Calculated properties

Calculations on the (211) face of cubic Nb<sub>3</sub>AuZn in P2<sub>1</sub>3 with r2SCAN yield a surface energy of 2.13 J/m².

Calculations on the (101) face of tetragonal CuAlGeTe<sub>4</sub> in I-4 with r2SCAN (remark: may be polar) yield a surface energy of 0.41 J/m².

With r2SCAN, we obtain for the (001) face of monoclinic La<sub>3</sub>Cu<sub>2</sub> in C2/m a surface energy of 0.68 J/m².

With r2SCAN, we obtain for the (02-21) face of rhombohedral Sc<sub>2</sub>Zr<sub>5</sub>O<sub>13</sub> in R3 a surface energy of 1.23 J/m².